Simulation summary

Crystal; Space group; Case; Theory; Remark; Result
aqueous conversion of [Cu(C2O4)2]³⁻ (distorted T-shaped, singlet, ligand bound by 3 carboxyl O) to [Cu(C2O4)2]³⁻ (tetrahedral, singlet, ligand bound by 4 carboxyl O); -; ligand, in any protonation state: oxalate; ωB97M-V/SMD//B3LYP-D4 with no outer waters; not checked against measurements; standard Gibbs energy change at 25 °C -2.6 kJ/mol
BN; F-43m; N interstitial, charge +1, spin 1, about D2d symmetry, nucleus: N with 4 B at 1.52 to 1.58 Å, 2.25 Å from the atom with the most spin, mean of 8 alike; HSE; -; "isotropic ¹⁴N hyperfine coupling a 4.47 MHz; axial ¹⁴N hyperfine coupling b (A∥ = a + 2b) 1.35 MHz; net spin on the atom (in its Voronoi cell) 0.038 electrons; net s spin on the atom (in its PAW sphere) 0.003 electrons; net p spin on the atom (in its PAW sphere) 0.028 electrons"
wurtzite AlN; P63mc; Er on Al's site, neutral, 1e20 defects/cm³, 300 K, relaxation-time approximation; r²SCAN + T-matrix and Boltzmann transport; this method missed its lab check; "phonon frequency (below which 50% of the heat is carried) 7.1 THz; phonon mean free path (below which 50% of the heat is carried) 47 nm"
bimolecular surface reaction of MoO2I2 and Si(CH3)3 adsorbates to MoO2I and SiI(CH3)3 adsorbates on the (110) face of molybdenum; -; -; harmonic transition-state theory on optB88-vdW//rev-vdW-DF2; the same calculation in rev-vdW-DF2 missed its lab check on barriers; "log10 of the forward rate constant in s⁻¹ (200 °C, per site at unit coverages) -9.0; log10 of the forward rate constant in s⁻¹ (300 °C, per site at unit coverages) -4.9; log10 of the forward rate constant in s⁻¹ (400 °C, per site at unit coverages) -2.0"
gas-phase reaction Se(NHtBu)2 → Se(NH2)(NHtBu) + Me2C=CH2; -; -; transition-state theory on CCSD(T)//PBE0-D3(BJ); not checked against measurements; "log10 of the high-pressure rate constant in s⁻¹ (200 °C) -17.0; log10 of the high-pressure rate constant in s⁻¹ (300 °C) -11.6; log10 of the high-pressure rate constant in s⁻¹ (400 °C) -7.8"
amorphous Al2O3 with 7.2 OH per nm²; -; "surface Al atom (bonded to 5 O, and to F of the adsorbate; 3.5 Å below the adsorbate-free surface's top heavy atom) beside intact adsorbed ClF3, coverage 0.90 per nm²"; PBEsol ΔSCF on r²SCAN+rVV10 geometries; "its lab check passed, but had no case like this; one small patch, and a learned potential made the glass; the surface is metastable, as it has a lower form; its calibration, in a metal, may not carry over; at best metastable, as a reacted form is lower"; core-level Al 2p3/2 binding energy (from the vacuum level of the adsorbate-free surface, calibrated to one measured line) 79.03 eV
Si(111), with one CH3 on each top Si atom; -; etch step (*Si)3Si(CH3) + H2O(g) + H2O(g) → (*Si)3Si(OH) + CH4(g) + H2O(g) (H2O replacing CH3, with a second H2O as the proton's relay), 1.15 nm² cell; HSE06-D3(BJ)//r²SCAN+rVV10 with a CCSD(T) cluster correction; not checked against measurements; "co-adsorption energy of both molecules before reaction (negative if bound) -0.42 eV; reaction energy (from the separated reactants to the separated products) -0.86 eV; reaction energy (from the separated reactants to the adsorbed products, before desorption) -1.23 eV; desorption energy of both gaseous products 0.36 eV"
pristine W(110); -; pinacolborane adsorbed, 1.13 nm² periodic slab, gas held at 10 Pa; transition-state theory on rev-vdW-DF2//r²SCAN+rVV10; this method missed its lab check on desorption; log10 of the equilibrium fractional coverage by the intact molecule, ignoring reactions (250 °C) 0.0
substitutional Si at the Al site 2.1 Å below the Al/Co-terminated CoAl(110) surface; -; -; RPBE on rescaled rev-vdW-DF2 geometries; the same calculation in rev-vdW-DF2 missed its lab check on pure metals; "substitution energy (Si taken from solid Si, Al returned to solid Al) -0.27 eV; segregation energy (from the like site 4.1 Å deep, negative if this site is favored) -0.21 eV"
exchange reaction Co(CH2CHCH2)(CO)3(g) + BH3(g) → CoH(CO)3(g) + BH2CH2CHCH2(g); -; -; PBE0-D3(BJ)//ωB97X-D3(BJ); not checked against measurements; reaction enthalpy at 298 K 41.1 kJ/mol
Cu_3 supported on Ge(100)(2×1)-H, two H per dimer (one on each dimer atom); -; most stable configuration found, no reaction with the surface; rev-vdW-DF2; "the same calculation in r2SCAN+rVV10 missed its lab check; an atom lies within the surface; includes the cost of raising sunken adatoms to the surface; rests on an intact structure that is metastable against reacting with the surface; the flat form isn't level"; "binding energy per atom against isolated adatoms (positive if bound) 0.56 eV; energy to detach one atom as an isolated adatom 0.85 eV"
reactant complex of the gas-phase reaction HfI4 + cyclo[NHSiH2NHSiH2] → Hf(cyclo[NSiH2NHSiH2])I3 + HI; -; "singlet; second reactant: a molecular model of a silazane ring of two Si; surface modeled: silicon nitride"; ωB97X-D3(BJ); -; "Hf-I distance (bond that the reaction breaks) 2.70 Å; Hf-I Mayer bond order (bond that the reaction breaks) 1.09; H-N distance (bond that the reaction breaks) 1.02 Å; H-N Mayer bond order (bond that the reaction breaks) 0.89; Hf-N distance (bond that the reaction forms) 2.31 Å; Hf-N Mayer bond order (bond that the reaction forms) 0.44"
same-side S divacancy in free-standing single-layer 1T-ZrS2; -; -; HSE; "depends on the cell's size; not checked against measurements"; binding energy (positive if they attract) (between neutral defects) -0.13 eV
gas-phase reaction Ru(C2H5)Cp(CO)2 + Si(OH)(NH2)3 → Ru(OSi(NH2)3)(C2H5)(CO)2 + CpH; -; "second reactant: a molecular model of a silanol on nitride; surface modeled: silicon nitride"; transition-state theory with Eckart tunneling on r²SCAN-D4//ωB97X-D3(BJ); "not checked against measurements; another of the model's groups binds in the highest saddle, which may lie too low; part of the path wasn't followed, so the barrier may be higher"; "log10 of the rate constant in cm³ molecule⁻¹ s⁻¹ (100 °C, high-pressure limit) -24.8; log10 of the rate constant in cm³ molecule⁻¹ s⁻¹ (200 °C, high-pressure limit) -23.2; log10 of the rate constant in cm³ molecule⁻¹ s⁻¹ (300 °C, high-pressure limit) -22.2; log10 of the rate constant in cm³ molecule⁻¹ s⁻¹ (400 °C, high-pressure limit) -21.4"
addition VOCl3(g) + BH3(g) → VH(BH2O)Cl3(g); -; -; PBE0-D3(BJ)//ωB97X-D3(BJ); not checked against measurements; reaction enthalpy at 298 K -35.3 kJ/mol
reaction Rh(cod)(Cp)* → Rh(cyclo[CH2CH2CHCHCH2CHCHCH])(Cp)* + H* on Rh(111) precovered with 3.8 NH per nm²; -; 1.57 nm² cell, cod: 1,5-cyclooctadiene; r²SCAN+rVV10//rev-vdW-DF2; "the same calculation in rev-vdW-DF2 missed its lab check on clean surfaces' barriers; any barrier to entering the layer is left out; the slab's lower magnetic state isn't used"; energy of the transition state relative to the gas-phase reactant -0.68 eV